DFT results

amorphous gallium zinc oxide with an atomic Ga:Zn ratio of 2:1, Ga atom (bonded to 4 O; to 5 O without the defect; 2.21 Å from the defect) at an O vacancy (charge +2; the missing O was bonded to 2 Ga and 1 Zn; nearest metals Ga at 1.9 Å, Ga at 2.2 Å, Zn at 2.5 Å, Ga at 3.4 Å and Ga at 3.5 Å) by HSE06 on r2SCAN geometries (remark: such values missed their lab check; a learned potential made the glass; the sign means little, as η is near 1) → C_Q (e²qQ/h) of ⁷¹Ga 20.5 MHz
amorphous indium gallium oxide with an atomic In:Ga ratio of 1:5, Ga atom (bonded to 4 O; 2.83 Å from the defect) at interstitial H (charge -1; as a hydroxyl; nearest metals Ga at 2.3 Å, Ga at 2.6 Å, In at 2.7 Å, Ga at 2.8 Å and Ga at 3.1 Å) by LAK on r2SCAN geometries (remark: such values missed their lab check; a learned potential made the glass; metals trap two of the electrons, and in HSE06 such forms are almost never as stable as charge +1) → C_Q (e²qQ/h) of ⁷¹Ga 7.3 MHz
amorphous In-Ga oxide (In:Ga = 1:2), Ga atom (bonded to 4 O at 1.82 to 1.93 Å), defect-free, quenched sample 3 by r2SCAN with semicore states (remark: such values missed their lab check; a learned potential made the glass) → C_Q (e²qQ/h) of ⁷¹Ga -19.4 MHz
Ga2O3 (amorphous), Ga atom (bonded to 4 O; 1.55 Å from the defect) at an O vacancy (charge +2; the missing O was bonded to 3 Ga; nearest metals Ga at 1.6 Å, Ga at 2.0 Å, Ga at 2.1 Å, Ga at 3.6 Å and Ga at 3.6 Å) by HSE06 on r2SCAN geometries (remark: such values missed their lab check; a learned potential made the glass; includes a lasting rearrangement of the glass) → C_Q (e²qQ/h) of ⁷¹Ga -19.4 MHz
amorphous In-Ga-Zn oxide (In:Ga:Zn = 2:3:1), Ga atom (bonded to 5 O; 3.81 Å from the defect) at an O vacancy holding two H (charge 0; as two H on metals; the missing O was bonded to 1 In and 2 Ga; nearest metals Ga at 1.8 Å, In at 2.2 Å, Ga at 2.4 Å, Ga at 3.4 Å and Ga at 3.8 Å) by LAK on r2SCAN geometries (remark: such values missed their lab check; a learned potential made the glass) → C_Q (e²qQ/h) of ⁷¹Ga -34.7 MHz
amorphous gallium zinc oxide with an atomic Ga:Zn ratio of 5:1, Ga atom (bonded to 4 O at 1.81 to 2.02 Å), quenched sample no. 8, free of defects by r2SCAN with semicore states (remark: such values missed their lab check; a learned potential made the glass) → C_Q (e²qQ/h) of ⁷¹Ga 42.4 MHz
In-Ga-Zn oxide (amorphous, 3:2:1 metal atomic ratio), Ga atom (bonded to 4 O; 2.61 Å from the defect) at interstitial H (charge -1; as a hydroxyl; nearest metals In at 2.5 Å, In at 2.6 Å, Ga at 2.6 Å, In at 2.6 Å and In at 2.8 Å) by HSE06 on r2SCAN geometries (remark: such values missed their lab check; a learned potential made the glass; it may ionize in a larger cell; metals trap two of the electrons, and in HSE06 such forms are almost never as stable as charge +1) → C_Q (e²qQ/h) of ⁷¹Ga 18.3 MHz
amorphous gallium zinc oxide with an atomic Ga:Zn ratio of 1:1, Ga atom (bonded to 5 O at 1.86 to 1.99 Å), quenched sample no. 8, free of defects by LAK on r2SCAN geometries (remark: such values missed their lab check; a learned potential made the glass) → C_Q (e²qQ/h) of ⁷¹Ga 11.0 MHz
amorphous indium gallium oxide with an atomic In:Ga ratio of 2:1, Ga atom (bonded to 4 O; 2.79 Å from the defect) at an O vacancy (charge +2; the missing O was bonded to 1 In and 2 Ga; nearest metals Ga at 2.1 Å, In at 2.2 Å, Ga at 2.6 Å, Ga at 2.8 Å and In at 3.6 Å) by LAK on r2SCAN geometries (remark: such values missed their lab check; a learned potential made the glass; includes a lasting rearrangement of the glass; the sign means little, as η is near 1) → C_Q (e²qQ/h) of ⁷¹Ga 20.5 MHz